Computed values

When a neutral Sn vacancy (site 2 of 4) in SnGe (P3m1) (32-atom cell, Sn-rich) is calculated with PET-MAD-S 1.6 (machine-learned potential), the defect formation energy is 2.65 eV.